The (010) facet of magnesium cadmium sulfide MgCd₂S₃ (Imm2, #44) (thickness t = 12.2 Å) was studied in PBE, where its ionisation energy equals 6.33 eV.
ordered Hg₀.₅Zn₀.₅F₂(100) surface (Cmmm, #65) (thickness t = 10.5 Å) was studied in PBEsol+D3(BJ), where its ionisation energy equals 7.43 eV.
S substituting for I in a sheet of ZnI2 (1 in 24) was studied in LDA, where its ionisation energy equals 6.01 eV.
Ge₂N₂O(110) surface (Imm2, #44) (thickness t = 11.8 Å) was studied in HSE06@PBE, where its ionisation energy equals 7.72 eV.